ZrGe (Fm-3m) | RPA@r²SCAN | E_f: -0.8 eV atom⁻¹
SiGe (Pmma), P = 2 GPa | PBEsol+SOC | calculated electronic band gap: 0.2 eV [measured: Si0.5Ge0.5 (alloy, amorphous): optical gap 1.45 eV (film, hydrogenated a-Si,Ge:H, about 50 at.% Ge, glow discharge, Tauc plot)]